Relaxed structures from a DFT study of these cases:
- a 2-atom Sb cluster on Ir(111)
- a single Sb adatom on Ir(111)
- a 3-atom Sb cluster on Ir(111)
- a 4-atom Sb cluster on Ir(111)
- a 5-atom Sb cluster on Ir(111)
- a 6-atom Sb cluster on Ir(111)

They can include metastable forms and reference structures, such as a clean host or a free molecule. Learned potentials proposed many of the starting structures, and made any amorphous part.

A slab (Ir64Sb4), relaxed in r2SCAN+rVV10 with the first 32 atoms held:
68
Lattice="10.8442 0 0 5.4221 9.3913 0 0 0 25.1" pbc="T T F"
Ir 1.356 0.783 2
Ir 4.067 0.783 2
Ir 6.778 0.783 2
Ir 9.489 0.783 2
Ir 2.711 3.13 2
Ir 5.422 3.13 2
Ir 8.133 3.13 2
Ir 10.844 3.13 2
Ir 4.067 5.478 2
Ir 6.778 5.478 2
Ir 9.489 5.478 2
Ir 12.2 5.478 2
Ir 5.422 7.826 2
Ir 8.133 7.826 2
Ir 10.844 7.826 2
Ir 13.555 7.826 2
Ir 2.711 1.565 4.214
Ir 5.422 1.565 4.214
Ir 8.133 1.565 4.214
Ir 10.844 1.565 4.214
Ir 4.067 3.913 4.214
Ir 6.778 3.913 4.214
Ir 9.489 3.913 4.214
Ir 12.2 3.913 4.214
Ir 5.422 6.261 4.214
Ir 8.133 6.261 4.214
Ir 10.844 6.261 4.214
Ir 13.555 6.261 4.214
Ir 6.778 8.609 4.214
Ir 9.489 8.609 4.214
Ir 12.2 8.609 4.214
Ir 14.911 8.609 4.214
Ir 1.355 2.347 6.388
Ir 4.075 2.336 6.38
Ir 9.479 2.335 6.38
Ir 6.777 2.353 6.408
Ir 5.426 4.698 6.405
Ir 8.127 4.698 6.405
Ir 10.849 4.709 6.379
Ir 13.549 4.709 6.38
Ir 4.071 7.04 6.408
Ir 6.777 7.037 6.405
Ir 9.483 7.04 6.408
Ir 12.199 7.057 6.422
Ir 8.147 9.389 6.38
Ir 10.856 9.383 6.422
Ir 13.541 9.383 6.422
Ir 16.251 9.389 6.38
Ir 2.7 3.124 8.55
Ir 1.355 0.793 8.55
Ir 4.02 0.808 8.552
Ir 9.532 0.808 8.552
Ir 5.363 3.14 8.604
Ir 8.191 3.139 8.604
Ir 10.853 3.124 8.55
Ir 4.045 5.422 8.604
Ir 9.51 5.422 8.604
Ir 12.199 5.425 8.552
Ir 6.777 5.478 8.574
Ir 5.458 7.872 8.604
Ir 8.095 7.872 8.604
Ir 6.776 0.801 8.695
Ir 10.827 7.816 8.698
Ir 13.57 7.816 8.695
Sb 6.777 2.648 10.704
Sb 4.325 6.893 10.704
Sb 9.227 6.892 10.704
Sb 12.201 8.61 10.801

A slab (Ir64Sb4), relaxed in r2SCAN+rVV10 with the first 32 atoms held:
68
Lattice="10.8442 0 0 5.4221 9.3913 0 0 0 25.1" pbc="T T F"
Ir 1.356 0.783 2
Ir 4.067 0.783 2
Ir 6.778 0.783 2
Ir 9.489 0.783 2
Ir 2.711 3.13 2
Ir 5.422 3.13 2
Ir 8.133 3.13 2
Ir 10.844 3.13 2
Ir 4.067 5.478 2
Ir 6.778 5.478 2
Ir 9.489 5.478 2
Ir 12.2 5.478 2
Ir 5.422 7.826 2
Ir 8.133 7.826 2
Ir 10.844 7.826 2
Ir 13.555 7.826 2
Ir 2.711 1.565 4.214
Ir 5.422 1.565 4.214
Ir 8.133 1.565 4.214
Ir 10.844 1.565 4.214
Ir 4.067 3.913 4.214
Ir 6.778 3.913 4.214
Ir 9.489 3.913 4.214
Ir 12.2 3.913 4.214
Ir 5.422 6.261 4.214
Ir 8.133 6.261 4.214
Ir 10.844 6.261 4.214
Ir 13.555 6.261 4.214
Ir 6.778 8.609 4.214
Ir 9.489 8.609 4.214
Ir 12.2 8.609 4.214
Ir 14.911 8.609 4.214
Ir 2.715 0.007 6.374
Ir 1.364 2.358 6.383
Ir 4.062 2.355 6.394
Ir 6.782 2.35 6.386
Ir 9.482 2.357 6.387
Ir 5.412 4.697 6.406
Ir 8.131 4.711 6.424
Ir 10.848 4.699 6.415
Ir 13.545 4.711 6.418
Ir 4.068 7.031 6.386
Ir 6.785 7.03 6.413
Ir 9.489 7.031 6.417
Ir 12.19 7.04 6.414
Ir 5.422 9.378 6.38
Ir 10.847 9.379 6.387
Ir 13.551 9.385 6.39
Ir 1.357 0.771 8.544
Ir 4.054 0.781 8.549
Ir 9.498 0.778 8.548
Ir 6.778 0.799 8.554
Ir 2.71 3.092 8.562
Ir 5.423 3.063 8.612
Ir 8.13 3.074 8.557
Ir 10.847 3.053 8.591
Ir 4.055 5.493 8.597
Ir 5.407 7.868 8.557
Ir 8.126 7.879 8.603
Ir 10.82 7.876 8.619
Ir 13.61 7.856 8.598
Ir 6.767 5.472 8.698
Ir 9.476 5.459 8.681
Ir 12.227 5.473 8.707
Sb 5.224 4.553 10.713
Sb 12.256 7.338 10.724
Sb 10.871 4.429 10.753
Sb 8.123 6.453 10.751

A slab (Ir64Sb4), relaxed in r2SCAN+rVV10 with the first 32 atoms held:
68
Lattice="10.8442 0 0 5.4221 9.3913 0 0 0 25.1" pbc="T T F"
Ir 1.356 0.783 2
Ir 4.067 0.783 2
Ir 6.778 0.783 2
Ir 9.489 0.783 2
Ir 2.711 3.13 2
Ir 5.422 3.13 2
Ir 8.133 3.13 2
Ir 10.844 3.13 2
Ir 4.067 5.478 2
Ir 6.778 5.478 2
Ir 9.489 5.478 2
Ir 12.2 5.478 2
Ir 5.422 7.826 2
Ir 8.133 7.826 2
Ir 10.844 7.826 2
Ir 13.555 7.826 2
Ir 2.711 1.565 4.214
Ir 5.422 1.565 4.214
Ir 8.133 1.565 4.214
Ir 10.844 1.565 4.214
Ir 4.067 3.913 4.214
Ir 6.778 3.913 4.214
Ir 9.489 3.913 4.214
Ir 12.2 3.913 4.214
Ir 5.422 6.261 4.214
Ir 8.133 6.261 4.214
Ir 10.844 6.261 4.214
Ir 13.555 6.261 4.214
Ir 6.778 8.609 4.214
Ir 9.489 8.609 4.214
Ir 12.2 8.609 4.214
Ir 14.911 8.609 4.214
Ir 4.068 2.361 6.39
Ir 6.772 2.363 6.385
Ir 9.493 2.36 6.388
Ir 12.195 2.36 6.394
Ir 2.711 4.695 6.411
Ir 5.424 4.709 6.422
Ir 8.134 4.697 6.413
Ir 10.845 4.702 6.409
Ir 4.074 7.031 6.41
Ir 6.772 7.028 6.408
Ir 9.477 7.037 6.385
Ir 12.208 7.032 6.39
Ir 5.421 9.388 6.389
Ir 8.13 9.379 6.384
Ir 10.844 9.39 6.387
Ir 13.556 9.383 6.383
Ir 1.359 0.775 8.55
Ir 4.074 0.768 8.555
Ir 6.776 0.774 8.554
Ir 9.486 0.78 8.551
Ir 2.72 3.049 8.608
Ir 5.424 3.078 8.557
Ir 8.131 3.057 8.614
Ir 10.846 3.095 8.562
Ir 9.525 5.519 8.612
Ir 12.164 5.523 8.608
Ir 10.843 7.839 8.556
Ir 5.417 7.891 8.6
Ir 8.161 7.863 8.558
Ir 13.53 7.869 8.557
Ir 4.065 5.477 8.693
Ir 6.792 5.455 8.7
Sb 8.367 4.546 10.711
Sb 13.341 4.547 10.713
Sb 5.464 6.471 10.763
Sb 4.067 5.34 12.86

A slab (Ir64Sb4), relaxed in r2SCAN+rVV10 with the first 32 atoms held:
68
Lattice="10.8442 0 0 5.4221 9.3913 0 0 0 25.1" pbc="T T F"
Ir 1.356 0.783 2
Ir 4.067 0.783 2
Ir 6.778 0.783 2
Ir 9.489 0.783 2
Ir 2.711 3.13 2
Ir 5.422 3.13 2
Ir 8.133 3.13 2
Ir 10.844 3.13 2
Ir 4.067 5.478 2
Ir 6.778 5.478 2
Ir 9.489 5.478 2
Ir 12.2 5.478 2
Ir 5.422 7.826 2
Ir 8.133 7.826 2
Ir 10.844 7.826 2
Ir 13.555 7.826 2
Ir 2.711 1.565 4.214
Ir 5.422 1.565 4.214
Ir 8.133 1.565 4.214
Ir 10.844 1.565 4.214
Ir 4.067 3.913 4.214
Ir 6.778 3.913 4.214
Ir 9.489 3.913 4.214
Ir 12.2 3.913 4.214
Ir 5.422 6.261 4.214
Ir 8.133 6.261 4.214
Ir 10.844 6.261 4.214
Ir 13.555 6.261 4.214
Ir 6.778 8.609 4.214
Ir 9.489 8.609 4.214
Ir 12.2 8.609 4.214
Ir 14.911 8.609 4.214
Ir 0.005 0.002 6.369
Ir 5.423 0.007 6.384
Ir 1.363 2.355 6.381
Ir 4.065 2.363 6.39
Ir 6.766 2.362 6.397
Ir 9.493 2.355 6.371
Ir 2.718 4.694 6.412
Ir 8.118 4.696 6.407
Ir 10.851 4.701 6.4
Ir 4.071 7.029 6.404
Ir 6.767 7.029 6.408
Ir 9.481 7.039 6.384
Ir 12.21 7.036 6.384
Ir 8.136 9.387 6.388
Ir 13.552 9.388 6.388
Ir 5.415 4.704 6.462
Ir 1.354 0.78 8.549
Ir 9.501 0.785 8.543
Ir 4.064 0.768 8.556
Ir 6.776 0.752 8.563
Ir 2.712 3.062 8.595
Ir 5.418 3.075 8.624
Ir 8.199 3.094 8.563
Ir 10.836 3.109 8.553
Ir 9.498 5.503 8.56
Ir 12.147 5.518 8.598
Ir 8.161 7.838 8.562
Ir 10.834 7.833 8.555
Ir 5.417 7.898 8.566
Ir 13.53 7.865 8.557
Ir 4.04 5.508 8.737
Ir 6.809 5.479 8.759
Sb 13.328 4.491 10.737
Sb 6.898 3.615 10.764
Sb 5.443 6.536 10.804
Sb 4.712 4.219 12.547

A slab (Ir64Sb4), relaxed in RPBE with the first 32 atoms held:
68
Lattice="10.9924 0 0 5.4962 9.5197 0 0 0 25.4431" pbc="T T F"
Ir 1.375 0.794 2.027
Ir 4.122 0.794 2.027
Ir 6.871 0.794 2.027
Ir 9.619 0.794 2.027
Ir 2.748 3.173 2.027
Ir 5.496 3.173 2.027
Ir 8.244 3.173 2.027
Ir 10.992 3.173 2.027
Ir 4.122 5.553 2.027
Ir 6.871 5.553 2.027
Ir 9.619 5.553 2.027
Ir 12.367 5.553 2.027
Ir 5.496 7.933 2.027
Ir 8.244 7.933 2.027
Ir 10.992 7.933 2.027
Ir 13.74 7.933 2.027
Ir 2.748 1.586 4.272
Ir 5.496 1.586 4.272
Ir 8.244 1.586 4.272
Ir 10.992 1.586 4.272
Ir 4.122 3.966 4.272
Ir 6.871 3.966 4.272
Ir 9.619 3.966 4.272
Ir 12.367 3.966 4.272
Ir 5.496 6.347 4.272
Ir 8.244 6.347 4.272
Ir 10.992 6.347 4.272
Ir 13.74 6.347 4.272
Ir 6.871 8.727 4.272
Ir 9.619 8.727 4.272
Ir 12.367 8.727 4.272
Ir 15.115 8.727 4.272
Ir 2.752 0.007 6.458
Ir 1.383 2.39 6.467
Ir 4.118 2.387 6.479
Ir 6.874 2.383 6.471
Ir 9.611 2.39 6.471
Ir 5.486 4.761 6.491
Ir 8.242 4.775 6.508
Ir 10.996 4.763 6.499
Ir 13.731 4.776 6.503
Ir 4.123 7.127 6.471
Ir 6.878 7.126 6.498
Ir 9.619 7.127 6.502
Ir 12.357 7.136 6.499
Ir 5.496 9.506 6.465
Ir 10.995 9.507 6.471
Ir 13.737 9.513 6.475
Ir 1.375 0.782 8.657
Ir 4.109 0.792 8.661
Ir 6.87 0.81 8.667
Ir 9.628 0.788 8.661
Ir 2.747 3.134 8.675
Ir 5.497 3.105 8.726
Ir 8.242 3.116 8.67
Ir 10.995 3.094 8.704
Ir 4.11 5.568 8.71
Ir 5.481 7.976 8.67
Ir 8.237 7.987 8.717
Ir 10.968 7.984 8.733
Ir 13.796 7.964 8.711
Ir 6.86 5.546 8.813
Ir 9.605 5.534 8.796
Ir 12.394 5.548 8.822
Sb 11.02 4.49 10.896
Sb 5.296 4.616 10.855
Sb 8.234 6.541 10.894
Sb 12.424 7.438 10.866

A slab (Ir64Sb4), relaxed in PBEsol with the first 32 atoms held:
68
Lattice="10.834 0 0 5.417 9.3825 0 0 0 25.0764" pbc="T T F"
Ir 1.355 0.782 1.998
Ir 4.063 0.782 1.998
Ir 6.772 0.782 1.998
Ir 9.48 0.782 1.998
Ir 2.708 3.127 1.998
Ir 5.417 3.127 1.998
Ir 8.125 3.127 1.998
Ir 10.834 3.127 1.998
Ir 4.063 5.473 1.998
Ir 6.772 5.473 1.998
Ir 9.48 5.473 1.998
Ir 12.188 5.473 1.998
Ir 5.417 7.819 1.998
Ir 8.125 7.819 1.998
Ir 10.834 7.819 1.998
Ir 13.542 7.819 1.998
Ir 2.708 1.564 4.21
Ir 5.417 1.564 4.21
Ir 8.125 1.564 4.21
Ir 10.834 1.564 4.21
Ir 4.063 3.909 4.21
Ir 6.772 3.909 4.21
Ir 9.48 3.909 4.21
Ir 12.189 3.909 4.21
Ir 5.417 6.255 4.21
Ir 8.125 6.255 4.21
Ir 10.834 6.255 4.21
Ir 13.542 6.255 4.21
Ir 6.772 8.601 4.21
Ir 9.48 8.601 4.21
Ir 12.188 8.601 4.21
Ir 14.897 8.601 4.21
Ir 2.712 0.006 6.37
Ir 6.775 2.348 6.383
Ir 1.363 2.355 6.381
Ir 4.059 2.353 6.39
Ir 9.475 2.354 6.383
Ir 5.408 4.692 6.4
Ir 8.124 4.704 6.417
Ir 10.838 4.694 6.406
Ir 13.535 4.705 6.413
Ir 4.064 7.026 6.385
Ir 6.778 7.025 6.407
Ir 9.48 7.026 6.411
Ir 12.18 7.034 6.407
Ir 5.417 9.371 6.377
Ir 10.837 9.372 6.385
Ir 13.539 9.377 6.387
Ir 1.356 0.772 8.537
Ir 4.051 0.782 8.54
Ir 6.773 0.795 8.549
Ir 9.49 0.777 8.54
Ir 2.709 3.092 8.558
Ir 5.418 3.061 8.6
Ir 8.124 3.073 8.551
Ir 10.837 3.05 8.58
Ir 4.05 5.489 8.589
Ir 5.405 7.86 8.551
Ir 8.118 7.873 8.592
Ir 10.808 7.868 8.606
Ir 13.597 7.851 8.588
Ir 6.764 5.468 8.669
Ir 9.468 5.457 8.655
Ir 12.216 5.469 8.679
Sb 10.854 4.446 10.741
Sb 5.242 4.561 10.702
Sb 8.121 6.431 10.74
Sb 12.236 7.315 10.714

A slab (Ir64Sb4), relaxed in RPBE with the first 32 atoms held:
68
Lattice="10.9924 0 0 5.4962 9.5197 0 0 0 25.4431" pbc="T T F"
Ir 1.375 0.794 2.027
Ir 4.122 0.794 2.027
Ir 6.871 0.794 2.027
Ir 9.619 0.794 2.027
Ir 2.748 3.173 2.027
Ir 5.496 3.173 2.027
Ir 8.244 3.173 2.027
Ir 10.992 3.173 2.027
Ir 4.122 5.553 2.027
Ir 6.871 5.553 2.027
Ir 9.619 5.553 2.027
Ir 12.367 5.553 2.027
Ir 5.496 7.933 2.027
Ir 8.244 7.933 2.027
Ir 10.992 7.933 2.027
Ir 13.74 7.933 2.027
Ir 2.748 1.586 4.272
Ir 5.496 1.586 4.272
Ir 8.244 1.586 4.272
Ir 10.992 1.586 4.272
Ir 4.122 3.966 4.272
Ir 6.871 3.966 4.272
Ir 9.619 3.966 4.272
Ir 12.367 3.966 4.272
Ir 5.496 6.347 4.272
Ir 8.244 6.347 4.272
Ir 10.992 6.347 4.272
Ir 13.74 6.347 4.272
Ir 6.871 8.727 4.272
Ir 9.619 8.727 4.272
Ir 12.367 8.727 4.272
Ir 15.115 8.727 4.272
Ir 4.125 2.395 6.474
Ir 6.865 2.396 6.468
Ir 9.622 2.393 6.474
Ir 12.364 2.394 6.48
Ir 2.749 4.761 6.497
Ir 5.497 4.775 6.511
Ir 8.245 4.763 6.499
Ir 10.994 4.766 6.497
Ir 4.13 7.125 6.495
Ir 6.866 7.123 6.495
Ir 9.608 7.133 6.47
Ir 12.377 7.128 6.474
Ir 5.497 9.515 6.473
Ir 8.244 9.508 6.468
Ir 10.993 9.518 6.469
Ir 13.744 9.511 6.465
Ir 1.377 0.785 8.663
Ir 4.128 0.778 8.667
Ir 6.868 0.783 8.665
Ir 9.615 0.79 8.663
Ir 2.757 3.09 8.723
Ir 5.497 3.117 8.67
Ir 8.241 3.094 8.729
Ir 10.995 3.136 8.676
Ir 9.658 5.596 8.728
Ir 12.33 5.599 8.722
Ir 10.991 7.947 8.668
Ir 5.491 7.998 8.715
Ir 8.274 7.972 8.671
Ir 13.714 7.978 8.668
Ir 6.882 5.531 8.822
Ir 4.122 5.554 8.816
Sb 8.482 4.606 10.852
Sb 13.528 4.614 10.869
Sb 5.531 6.56 10.926
Sb 4.103 5.431 13.076

A slab (Ir64Sb4), relaxed in PBEsol with the first 32 atoms held:
68
Lattice="10.834 0 0 5.417 9.3825 0 0 0 25.0764" pbc="T T F"
Ir 1.355 0.782 1.998
Ir 4.063 0.782 1.998
Ir 6.772 0.782 1.998
Ir 9.48 0.782 1.998
Ir 2.708 3.127 1.998
Ir 5.417 3.127 1.998
Ir 8.125 3.127 1.998
Ir 10.834 3.127 1.998
Ir 4.063 5.473 1.998
Ir 6.772 5.473 1.998
Ir 9.48 5.473 1.998
Ir 12.188 5.473 1.998
Ir 5.417 7.819 1.998
Ir 8.125 7.819 1.998
Ir 10.834 7.819 1.998
Ir 13.542 7.819 1.998
Ir 2.708 1.564 4.21
Ir 5.417 1.564 4.21
Ir 8.125 1.564 4.21
Ir 10.834 1.564 4.21
Ir 4.063 3.909 4.21
Ir 6.772 3.909 4.21
Ir 9.48 3.909 4.21
Ir 12.189 3.909 4.21
Ir 5.417 6.255 4.21
Ir 8.125 6.255 4.21
Ir 10.834 6.255 4.21
Ir 13.542 6.255 4.21
Ir 6.772 8.601 4.21
Ir 9.48 8.601 4.21
Ir 12.188 8.601 4.21
Ir 14.897 8.601 4.21
Ir 4.065 2.358 6.386
Ir 6.767 2.359 6.381
Ir 9.484 2.357 6.387
Ir 12.185 2.358 6.39
Ir 2.708 4.691 6.405
Ir 5.417 4.703 6.416
Ir 8.128 4.693 6.406
Ir 10.836 4.696 6.406
Ir 4.069 7.026 6.405
Ir 6.768 7.025 6.404
Ir 9.471 7.032 6.383
Ir 12.197 7.028 6.387
Ir 5.418 9.38 6.384
Ir 8.125 9.373 6.381
Ir 10.835 9.381 6.381
Ir 13.545 9.376 6.379
Ir 1.356 0.775 8.544
Ir 4.07 0.768 8.546
Ir 6.768 0.772 8.545
Ir 9.477 0.78 8.543
Ir 10.833 7.834 8.548
Ir 2.716 3.048 8.596
Ir 5.418 3.076 8.552
Ir 8.122 3.054 8.601
Ir 10.836 3.096 8.56
Ir 9.516 5.514 8.601
Ir 12.152 5.518 8.597
Ir 5.412 7.883 8.59
Ir 8.152 7.856 8.553
Ir 13.519 7.861 8.552
Ir 4.062 5.474 8.673
Ir 6.783 5.454 8.665
Sb 8.334 4.554 10.699
Sb 13.342 4.551 10.706
Sb 5.468 6.451 10.756
Sb 4.088 5.307 12.858

A slab (Ir64Sb5), relaxed in r2SCAN+rVV10 with the first 32 atoms held:
69
Lattice="10.8442 0 0 5.4221 9.3913 0 0 0 25.1" pbc="T T F"
Ir 1.356 0.783 2
Ir 4.067 0.783 2
Ir 6.778 0.783 2
Ir 9.489 0.783 2
Ir 2.711 3.13 2
Ir 5.422 3.13 2
Ir 8.133 3.13 2
Ir 10.844 3.13 2
Ir 4.067 5.478 2
Ir 6.778 5.478 2
Ir 9.489 5.478 2
Ir 12.2 5.478 2
Ir 5.422 7.826 2
Ir 8.133 7.826 2
Ir 10.844 7.826 2
Ir 13.555 7.826 2
Ir 2.711 1.565 4.214
Ir 5.422 1.565 4.214
Ir 8.133 1.565 4.214
Ir 10.844 1.565 4.214
Ir 4.067 3.913 4.214
Ir 6.778 3.913 4.214
Ir 9.489 3.913 4.214
Ir 12.2 3.913 4.214
Ir 5.422 6.261 4.214
Ir 8.133 6.261 4.214
Ir 10.844 6.261 4.214
Ir 13.555 6.261 4.214
Ir 6.778 8.609 4.214
Ir 9.489 8.609 4.214
Ir 12.2 8.609 4.214
Ir 14.911 8.609 4.214
Ir 5.422 0.002 6.404
Ir 8.129 0 6.421
Ir 4.073 2.347 6.389
Ir 6.782 2.345 6.413
Ir 9.489 2.34 6.403
Ir 12.192 2.358 6.387
Ir 2.714 4.696 6.411
Ir 5.409 4.696 6.398
Ir 8.122 4.701 6.365
Ir 10.848 4.702 6.413
Ir 6.782 7.045 6.378
Ir 9.502 7.037 6.411
Ir 12.197 7.039 6.427
Ir 14.897 7.045 6.408
Ir 5.426 9.386 6.383
Ir 8.139 9.388 6.381
Ir 1.363 0.781 8.543
Ir 6.799 5.473 8.539
Ir 4.022 0.795 8.591
Ir 9.533 0.787 8.608
Ir 2.708 3.071 8.587
Ir 10.854 3.102 8.571
Ir 5.427 3.159 8.559
Ir 8.124 3.18 8.596
Ir 9.44 5.464 8.594
Ir 5.482 7.848 8.595
Ir 8.098 7.833 8.553
Ir 13.558 7.833 8.598
Ir 6.794 0.803 8.682
Ir 4.119 5.478 8.711
Ir 12.193 5.462 8.69
Ir 10.838 7.824 8.687
Sb 5.27 0.141 10.744
Sb 8.318 1.717 10.716
Sb 14.976 7.332 10.729
Sb 2.759 4.436 10.757
Sb 10.664 6.144 10.753

A slab (Ir64Sb5), relaxed in r2SCAN+rVV10 with the first 32 atoms held:
69
Lattice="10.8442 0 0 5.4221 9.3913 0 0 0 25.1" pbc="T T F"
Ir 1.356 0.783 2
Ir 4.067 0.783 2
Ir 6.778 0.783 2
Ir 9.489 0.783 2
Ir 2.711 3.13 2
Ir 5.422 3.13 2
Ir 8.133 3.13 2
Ir 10.844 3.13 2
Ir 4.067 5.478 2
Ir 6.778 5.478 2
Ir 9.489 5.478 2
Ir 12.2 5.478 2
Ir 5.422 7.826 2
Ir 8.133 7.826 2
Ir 10.844 7.826 2
Ir 13.555 7.826 2
Ir 2.711 1.565 4.214
Ir 5.422 1.565 4.214
Ir 8.133 1.565 4.214
Ir 10.844 1.565 4.214
Ir 4.067 3.913 4.214
Ir 6.778 3.913 4.214
Ir 9.489 3.913 4.214
Ir 12.2 3.913 4.214
Ir 5.422 6.261 4.214
Ir 8.133 6.261 4.214
Ir 10.844 6.261 4.214
Ir 13.555 6.261 4.214
Ir 6.778 8.609 4.214
Ir 9.489 8.609 4.214
Ir 12.2 8.609 4.214
Ir 14.911 8.609 4.214
Ir 10.831 0 6.405
Ir 4.074 2.332 6.375
Ir 9.479 2.334 6.384
Ir 12.195 2.343 6.387
Ir 6.779 2.352 6.402
Ir 5.431 4.699 6.392
Ir 8.127 4.699 6.402
Ir 10.848 4.696 6.378
Ir 13.548 4.705 6.38
Ir 4.069 7.045 6.414
Ir 6.766 7.047 6.414
Ir 9.478 7.042 6.405
Ir 12.197 7.06 6.421
Ir 8.137 9.384 6.38
Ir 10.853 9.382 6.42
Ir 13.549 9.384 6.429
Ir 4.034 0.812 8.547
Ir 2.712 3.129 8.541
Ir 10.852 3.154 8.549
Ir 12.198 5.424 8.55
Ir 1.409 0.817 8.595
Ir 9.492 0.817 8.596
Ir 5.367 3.14 8.596
Ir 8.18 3.148 8.593
Ir 4.054 5.416 8.579
Ir 9.507 5.427 8.602
Ir 6.778 5.474 8.568
Ir 8.12 7.848 8.588
Ir 6.771 0.804 8.691
Ir 5.454 7.832 8.701
Ir 10.826 7.815 8.705
Ir 13.55 7.803 8.69
Sb 10.905 0.297 10.723
Sb 6.777 2.662 10.701
Sb 9.235 6.883 10.711
Sb 4.153 6.757 10.752
Sb 12.187 8.632 10.804

A slab (Ir64Sb5), relaxed in r2SCAN+rVV10 with the first 32 atoms held:
69
Lattice="10.8442 0 0 5.4221 9.3913 0 0 0 25.1" pbc="T T F"
Ir 1.356 0.783 2
Ir 4.067 0.783 2
Ir 6.778 0.783 2
Ir 9.489 0.783 2
Ir 2.711 3.13 2
Ir 5.422 3.13 2
Ir 8.133 3.13 2
Ir 10.844 3.13 2
Ir 4.067 5.478 2
Ir 6.778 5.478 2
Ir 9.489 5.478 2
Ir 12.2 5.478 2
Ir 5.422 7.826 2
Ir 8.133 7.826 2
Ir 10.844 7.826 2
Ir 13.555 7.826 2
Ir 2.711 1.565 4.214
Ir 5.422 1.565 4.214
Ir 8.133 1.565 4.214
Ir 10.844 1.565 4.214
Ir 4.067 3.913 4.214
Ir 6.778 3.913 4.214
Ir 9.489 3.913 4.214
Ir 12.2 3.913 4.214
Ir 5.422 6.261 4.214
Ir 8.133 6.261 4.214
Ir 10.844 6.261 4.214
Ir 13.555 6.261 4.214
Ir 6.778 8.609 4.214
Ir 9.489 8.609 4.214
Ir 12.2 8.609 4.214
Ir 14.911 8.609 4.214
Ir 1.355 2.348 6.384
Ir 4.075 2.336 6.378
Ir 6.777 2.348 6.412
Ir 9.479 2.334 6.378
Ir 5.429 4.699 6.4
Ir 8.128 4.701 6.407
Ir 10.845 4.709 6.383
Ir 13.549 4.709 6.377
Ir 4.066 7.043 6.412
Ir 6.78 7.037 6.407
Ir 9.489 7.043 6.411
Ir 12.199 7.058 6.415
Ir 8.145 9.386 6.383
Ir 10.856 9.384 6.415
Ir 13.542 9.383 6.415
Ir 16.249 9.39 6.378
Ir 1.355 0.8 8.55
Ir 4.024 0.811 8.55
Ir 2.703 3.126 8.549
Ir 10.859 3.121 8.55
Ir 12.204 5.427 8.549
Ir 9.535 0.809 8.55
Ir 5.362 3.143 8.605
Ir 8.198 3.141 8.602
Ir 4.048 5.42 8.605
Ir 9.517 5.419 8.599
Ir 6.78 5.479 8.571
Ir 5.464 7.877 8.602
Ir 8.096 7.88 8.599
Ir 6.771 0.817 8.691
Ir 10.833 7.819 8.702
Ir 13.582 7.803 8.691
Sb 6.781 2.697 10.707
Sb 4.37 6.872 10.707
Sb 9.207 6.881 10.721
Sb 12.26 8.644 10.795
Sb 10.734 7.768 12.892

A slab (Ir64Sb5), relaxed in r2SCAN+rVV10 with the first 32 atoms held:
69
Lattice="10.8442 0 0 5.4221 9.3913 0 0 0 25.1" pbc="T T F"
Ir 1.356 0.783 2
Ir 4.067 0.783 2
Ir 6.778 0.783 2
Ir 9.489 0.783 2
Ir 2.711 3.13 2
Ir 5.422 3.13 2
Ir 8.133 3.13 2
Ir 10.844 3.13 2
Ir 4.067 5.478 2
Ir 6.778 5.478 2
Ir 9.489 5.478 2
Ir 12.2 5.478 2
Ir 5.422 7.826 2
Ir 8.133 7.826 2
Ir 10.844 7.826 2
Ir 13.555 7.826 2
Ir 2.711 1.565 4.214
Ir 5.422 1.565 4.214
Ir 8.133 1.565 4.214
Ir 10.844 1.565 4.214
Ir 4.067 3.913 4.214
Ir 6.778 3.913 4.214
Ir 9.489 3.913 4.214
Ir 12.2 3.913 4.214
Ir 5.422 6.261 4.214
Ir 8.133 6.261 4.214
Ir 10.844 6.261 4.214
Ir 13.555 6.261 4.214
Ir 6.778 8.609 4.214
Ir 9.489 8.609 4.214
Ir 12.2 8.609 4.214
Ir 14.911 8.609 4.214
Ir 2.728 0.003 6.394
Ir 8.12 0.005 6.404
Ir 10.84 0.005 6.387
Ir 1.364 2.342 6.369
Ir 4.073 2.342 6.385
Ir 6.774 2.344 6.409
Ir 9.482 2.353 6.406
Ir 5.427 4.683 6.381
Ir 8.145 4.683 6.421
Ir 10.836 4.698 6.403
Ir 13.542 4.698 6.39
Ir 4.064 7.038 6.364
Ir 6.783 7.035 6.369
Ir 9.497 7.056 6.402
Ir 12.188 7.05 6.41
Ir 5.434 0 6.466
Ir 2.703 3.134 8.546
Ir 4.066 5.478 8.545
Ir 5.417 7.812 8.54
Ir 1.331 0.793 8.555
Ir 4.016 0.815 8.63
Ir 9.529 0.754 8.563
Ir 10.892 3.103 8.613
Ir 5.367 3.162 8.583
Ir 6.737 5.506 8.555
Ir 9.488 5.497 8.598
Ir 12.228 5.462 8.577
Ir 8.066 7.789 8.555
Ir 13.619 7.795 8.559
Ir 6.813 0.785 8.746
Ir 8.158 3.139 8.656
Ir 10.826 7.812 8.748
Sb 9.688 4.01 10.713
Sb 6.544 2.54 10.783
Sb 12.421 8.43 10.801
Sb 9.152 8.655 10.757
Sb 5.314 0.654 12.664
